Simulation summary

Within r²SCAN with HSE06 band edges, the point defect N_O in tetragonal SrHfO3 (Wyckoff site 4a, x = 0, y = 0, z = 0.25) (remark: The perfect crystal gains by a distortion that a defect or a carrier set off in another calculation, so it is probably unstable at 0 K, and these numbers are for the undistorted form) is found to have a number of unpaired electrons in the +3 charge state of 2, a number of unpaired electrons in the +2 charge state of 1, a number of unpaired electrons in the +1 charge state of 0.00, a number of unpaired electrons in the 0 charge state of 1 and a number of unpaired electrons in the -1 charge state of 0.00.
Within r²SCAN+rVV10, chalcopyrite MgSnAs2 is found to have a ΔH_f of -0.40 eV/atom.
Fe as a dilute alloying solute in Ni3Rh3S8 in R-3m, #166 was studied in r²SCAN (remark: it replaces Ni), where its solution enthalpy at the solid solubility limit equals 0.07 eV, its ΔV equals 8.1 Å³ per solute atom and its solute magnetic moment equals 3.1 Bohr magnetons.
Interstitial O in Hf3O3N2 in Cm was studied in r²SCAN with HSE06 band edges (remark: further charges may be stable), where its number of unpaired electrons in the +1 charge state equals 1, its number of unpaired electrons in the 0 charge state equals 0.00 and its number of unpaired electrons in the -2 charge state equals 0.00.